First-principles data

r²SCAN run on Ti₄RhCu (Cmmm, No. 65), on the lattice of Hf4RhCu finished: density of states within about 0.2 eV of the Fermi level = 0.746 states/eV per atom
HSE run on BaCoSn₃ (I4mm, No. 107) finished: density of states within about 0.2 eV of the Fermi level = 0.341 states/eV per atom
r2SCAN+D3(BJ) run on W₂HfS₂Se₄ (P3m1, No. 156) finished: density of states within about 0.2 eV of the Fermi level = 0.096 states/eV per atom
r2SCAN+D3(BJ) run on BiVSe₄ (C2/m, No. 12), on the lattice of BiTaSe4 finished: density of states within about 0.2 eV of the Fermi level = 0.658 states/eV per atom, spin polarisation near the Fermi level = 27.94 %, largest spin moment on one atom = 1.330 μB